Computed values

* dissociation of adsorbed CCO into adsorbed C2 and O on Mo(321): r2SCAN+rVV10//rev-vdW-DF2 (remark: not checked against measurements) surface reaction energy ΔE, each adsorbate in its own cell -1.78 eV
* the reaction CH2C(CH2)CHO* → CH2C(CH2)CO* + H* on Ru(0001): RPBE//rev-vdW-DF2 (remark: not checked against measurements) surface reaction energy ΔE, each adsorbate in its own cell -0.20 eV